Simulation summary

crystal  symmetry  functional  remark  result
In5NP3As  Imm2  r2SCAN+D3(BJ)  doubtful: the gap is so narrow that the bands may be inverted  average electron effective mass 0.03 m0
SbAsS2F2  Pmn21  SCAN+rVV10  -  average electron effective mass 0.47 m0
Sn4PbTe5  I4  HSE06 hybrid DFT  doubtful: the cell's symmetry or starting geometry may have kept it from a lower structure  calculated minimum vertical band gap 0.393 eV
tetragonal Ca2SrBaSb2O  I4mm  PBEsol0  -  calculated minimum vertical band gap 1.813 eV; Hill shear modulus 31.56 GPa; VRH-averaged elastic modulus E 77.26 GPa; elastic constant C11 94.92 GPa; elastic constant C12 34.16 GPa; elastic constant C13 24.40 GPa